Experiment gives PbO2 (tetragonal, P42/mnm) a formation enthalpy of -277.4 kJ/mol (298 K). When fluorite-type PbO2 is calculated with GGA-PBEsol, the formation energy is -0.8 eV/atom.
We ran GGA-PBEsol on NaKSeO4 (I-4, No. 82) and found that its formation energy is -1.4 eV/atom.
We ran MACE-MPA-0 (machine-learned potential) on the Ag-Ti-Al compound Ag3TiAl4 (P4/mmm, No. 123) and found that its formation energy is -0.1 eV/atom.
We ran HSE on In2Ga3As3P2 (R3m, No. 160) (remark: doubtful: it includes the strain energy of another functional's geometry) and found that its formation energy is -0.4 eV/atom.
We ran AM05 on NbVRh2Pt2Zn2 (C222, No. 21) and found that its formation energy is -0.5 eV/atom.
When ZrCu2Si2 (I4/mmm) is calculated with LDA (remark: doubtful: it includes the strain energy of another functional's geometry), the formation energy is -0.5 eV/atom.
When Mo2VC2 (R-3m) is calculated with rev-vdW-DF2, the formation energy is -0.3 eV/atom.
When V4FeNi (P4/mmm) is calculated with PET-OMat-S (machine-learned potential), the formation energy is -0.1 eV/atom.
We ran MACE-MPA-0 (machine-learned potential) on the Ta-Cr-Ru compound Ta2CrRu (Fm-3m, No. 225) and found that its formation energy is -0.3 eV/atom.
When In2GeO (R-3m) is calculated with LDA, the formation energy is -0.6 eV/atom.
We ran GGA-PBEsol on KSePTe (Cc, No. 9) and found that its formation energy is -0.4 eV/atom.
When W2SSe3 (P-1, No. 2) is calculated with r²SCAN (remark: doubtful: it includes the strain energy of another functional's geometry), the formation energy is -0.6 eV/atom.
When the Sr-La compound SrLa (P4/nmm, No. 129) is calculated with GGA-PBEsol, the formation energy is 0.1 eV/atom.
When Ta3TiC4 (tantalum titanium carbide) (Pmmm, No. 47) is calculated with LDA, the formation energy is -0.8 eV/atom.
We ran SCAN on the Ti-Ir-Co compound TiIrCo2 (P4/mmm, No. 123) and found that its formation energy is -0.4 eV/atom.
When the Nb-Cu-Au-Zn compound Nb3Cu2AuZn6 (Cmmm, No. 65) is calculated with LDA (remark: doubtful: it includes the strain energy of another functional's geometry), the formation energy is -0.1 eV/atom.
When NbV3C4 (niobium vanadium carbide) (Pm-3m, No. 221) is calculated with HSE, the formation energy is -0.5 eV/atom.
We ran OFR2 on SrMgCd2Zn2 (P-3m1) and found that its formation energy is -0.2 eV/atom.
When Mg2ZrO4 (magnesium zirconium oxide) (C2/m, No. 12) is calculated with SCAN+rVV10 (remark: doubtful: it includes the strain energy of another functional's geometry), the formation energy is -3.3 eV/atom.
We ran r²SCAN on CsRbH2Br4 (I422) and found that its formation energy is -1.3 eV/atom.
We ran r²SCAN on the Nb-Rh-Cu compound NbRh2Cu (P4/mmm, No. 123) and found that its formation energy is -0.4 eV/atom.
When the Nb-Pt compound Nb5Pt (C2/m, No. 12) is calculated with HSE, the formation energy is -0.3 eV/atom.
We ran MS2 on the Ca-Mg-Al compound CaMgAl (Imma, No. 74) and found that its formation energy is -0.2 eV/atom.
When ZrTiC (zirconium titanium carbide) (C2/m, No. 12) is calculated with LDA (remark: doubtful: it includes the strain energy of another functional's geometry), the formation energy is -0.7 eV/atom.
When the W-Rh compound W4Rh (I4/mmm, No. 139) is calculated with r²SCAN, the formation energy is 0.2 eV/atom.
When the Sc-Ta-Au compound ScTaAu8 (P4/m, No. 83) is calculated with HSE, the formation energy is -0.3 eV/atom.
We ran rVV10 on BiPS2I2 (Pm) and found that its formation energy is -0.4 eV/atom.
When the La-Ti-Pd-Au compound LaTi2PdAu (I4mm, No. 107) is calculated with HSE, the formation energy is -0.4 eV/atom.
We ran LDA on Ir5GaAl4 (P4/mmm) (remark: doubtful: it includes the strain energy of another functional's geometry) and found that its formation energy is -0.8 eV/atom.
We ran GGA-PBEsol on the Ta-Ti-W compound Ta2TiW3 (Cmmm, No. 65) and found that its formation energy is 0.0 eV/atom.
When Pt6Ag2B (platinum silver boride) (Fm-3m, No. 225) is calculated with BEEF-vdW, the formation energy is -0.1 eV/atom.
When the Fe-Ni compound Fe2Ni (Cmmm, No. 65) is calculated with MACE-MPA-0 (machine-learned potential), the formation energy is 0.0 eV/atom.